Simulation summary

GGA-PBEsol run on Mn2Sb (#129), (100) facet, 9.7 Å thick film (remark: not the ground state) finished: electron work function = 4.26 eV
GGA-PBEsol run on FeB-type MnB (#62), (001) facet, 8.1 Å thick film finished: electron work function = 4.94 eV
GGA-PBEsol run on Tl2VCS (P-6m2), (11-20) surface, 6.9 Å film finished: electron work function = 3.51 eV
optB88-vdW run on La2PI2 (#164), sheet, layer count 3 finished: electron work function = 4.55 eV